First-principles data

At the harmonic transition-state theory on optB88-vdW//rev-vdW-DF2 level, the reaction Co(acac)3* → Co(CH3C(O)CHC(CH2)O)(acac)2* + H* on Si-terminated CoSi2(111) precovered with 6.1 H per nm² (1.49 nm² cell, acac: acetylacetonate) (remark: the same calculation in rev-vdW-DF2 missed its lab check on clean surfaces' barriers; may be too fast, as any rise to the separated fragments isn't counted) shows a log10 of the forward rate constant in s⁻¹ (200 °C) of 7.4, a log10 of the forward rate constant in s⁻¹ (300 °C) of 8.8 and a log10 of the forward rate constant in s⁻¹ (400 °C) of 9.7.
At the r²SCAN+rVV10 level, the band of the bend of OH bonded to Si (one mode per cell) at the reacting site after the step La-O-H* + Hf(NMe2)4 → La-O-Hf(NMe2)3* + HNMe2 (earlier: LaCp3 binds at O-H and loses Cp as CpH, then H2O replaces the grafted group's Cp with OH, releasing CpH (twice)) on α-cristobalite SiO2(101) with 4.9 single silanols per nm² (1.6 nm² cell) (remark: such values missed their lab check in r2SCAN+rVV10; other bonds also changed, which the equation doesn't show; the product may have lower forms) shows a harmonic wavenumber of 987 cm-1 and a harmonic wavenumber with D in place of H of 774 cm-1.